DFT results

Calculations on Li12Bi4SO11 [Amm2, orthorhombic] with r2SCAN meta-GGA yield an average DOS within approximately ±0.4 eV of the Fermi level of 0.177 states/eV per atom. With DFT (PBE), we obtain for Mo3ReS5Se3 [Pm, monoclinic] (+1.5% isotropic strain within the (001) plane) an average DOS within approximately ±0.4 eV of the Fermi level of 0.290 states/eV per atom. Calculations on NbSi3C4 [P3m1, trigonal] with DFT (PBE) (remark: doubtful: the average over energy may be far from the value at the Fermi level itself, and can even change the other way) yield an average DOS within approximately ±0.4 eV of the Fermi level of 0.196 states/eV per atom. Calculations on V3Co4NiSi4 [Pm] (-2.4% biaxial strain in the (001) plane, other dimensions held) with DFT (PBE) yield an average DOS within approximately ±0.4 eV of the Fermi level of 0.901 states/eV per atom, a degree of spin polarisation around EF of 3.58 %, a max. atomic spin moment ms of 0.613 μ_B, a strain energy per atom of 20.17 meV/atom and a ⟨σ∥⟩ (tension positive) of -11.94 GPa. With DFT-LDA, we obtain for AlBNP [Amm2, orthorhombic] (remark: doubtful) an average DOS within approximately ±0.4 eV of the Fermi level of 0.115 states/eV per atom. With DFT (PBE), we obtain for Y3Ni13B2 [P6/mmm, hexagonal] an average DOS within approximately ±0.4 eV of the Fermi level of 0.772 states/eV per atom, a degree of spin polarisation around EF of -12.66 % and a max. atomic spin moment ms of 0.224 μ_B. Calculations on Mo3ReS4Se4 [P3m1, trigonal] (-1% isotropic strain within the (0001) plane) with PBE+D3(BJ) yield an average DOS within approximately ±0.4 eV of the Fermi level of 0.248 states/eV per atom, a strain energy per atom of 2.557 meV/atom and a ⟨σ∥⟩ (tension positive) of -2.176 GPa. Calculations on HfW3Mo2N6 [C2/m, monoclinic] (-2.4% isotropic strain within the (001) plane) with DFT (PBE) yield an average DOS within approximately ±0.4 eV of the Fermi level of 0.377 states/eV per atom, a strain energy per atom of 27.93 meV/atom and a ⟨σ∥⟩ (tension positive) of -18.00 GPa. Calculations on Zr2Al3C4 [P6_3/mmc, hexagonal] (+1.5% shear deformation between [0001] and [11-20]) with DFT (PBEsol) yield an average DOS within approximately ±0.4 eV of the Fermi level of 0.112 states/eV per atom, a strain energy per atom of 1.425 meV/atom and a tangential stress of 2.572 GPa. With DFT (PBEsol), we obtain for NbMoN2 [Cm, monoclinic] (-2% isotropic strain within the (001) plane) an average DOS within approximately ±0.4 eV of the Fermi level of 0.371 states/eV per atom, a strain energy per atom of 20.35 meV/atom and a ⟨σ∥⟩ (tension positive) of -16.01 GPa. Calculations on Ta2CN [Imm2, orthorhombic] (Imm2 configuration, 62% heteroatomic pairs) with DFT (PBE) yield an average DOS within approximately ±0.4 eV of the Fermi level of 0.501 states/eV per atom. Calculations on Ti2VCN2 [C2/m, monoclinic] (-1.5% isotropic strain within the (100) plane) with DFT (PBE) yield an average DOS within approximately ±0.4 eV of the Fermi level of 0.425 states/eV per atom. Calculations on L10 PdNi [P4/mmm, tetragonal] with DFT (PBE) yield an average DOS within approximately ±0.4 eV of the Fermi level of 1.456 states/eV per atom, a degree of spin polarisation around EF of -62.65 % and a max. atomic spin moment ms of 0.801 μ_B. Calculations on TaNbN2 [P3m1] (+2% uniaxial strain along [11-20], other dimensions held) with AM05 yield an average DOS within approximately ±0.4 eV of the Fermi level of 0.202 states/eV per atom. With DFT-LDA, we obtain for Zr10SiAsSb6 [P-31m, trigonal] (uniaxial strain ε = -1% along [0001]) an average DOS within approximately ±0.4 eV of the Fermi level of 0.491 states/eV per atom, a strain energy per atom of 1.156 meV/atom and a longitudinal stress in uniaxial tension (+) or compression (−) of -1.915 GPa. With DFT (PBE), we obtain for Fe2OS [C2/m, monoclinic] an average DOS within approximately ±0.4 eV of the Fermi level of 0.474 states/eV per atom and a max. atomic spin moment ms of 2.971 μ_B.